Calculated properties

VNbCN in P3m1 / r2SCAN / calculated E$_g$ 0.00 eV
TlBiS$_2$ in R$\bar{3}$m / GW (G0W0 from PBEsol) / calculated E$_g$ 0.53 eV [lab value: band gap 0.4 eV]
WRu$_2$In in Fm$\bar{3}$m / WC (remark: doubtful: it includes the strain energy of another functional's geometry) / ΔH$_f$ 0.18 eV atom⁻¹
GaAs, uniaxial strain ε = -2.4% along [110] / LDA / lowest optical phonon frequency at Γ (imaginary shown as negative) 273.0 cm-1